| formula | case | functional | remark | isotropic ⁵⁵Mn HFC a<sub>iso</sub> [MHz] | uniaxial hyperfine parameter b of manganese-55 (defined by A∥ = a + 2b) [MHz] |
|---|---|---|---|---|---|
| zinc-blende Si<sub>0.5</sub>Ge<sub>0.5</sub> | manganese atom occupying a silicon lattice site (Mn<sub>Si</sub>), an ordered alloy, charge +1, spin 1, about Td symmetry, nucleus: Mn with 4 Ge at 2.51 Å, part of the defect and with the most spin | DD-PBE0 on HSE06 geometries | transition-metal guests' couplings missed their lab check; may be spin-contaminated; the orbital term is left out, and may be large | -54.4 | 0.00 |